Simulation summary

a free-standing (100) film of 6 cation layers cut from monoclinic (P21/c) ZrO2, with 2 × (O added as a peroxide) on each face per 28 Å² cell | r2SCAN+rVV10 (remark: not checked against measurements) | CN_eff (cation layer 1 from the surface, two-face average) 6.4 | CN_eff (cation layer 2 from the surface, two-face average) 6.6 | CN_eff (cation layer 3 from the surface, two-face average) 6.7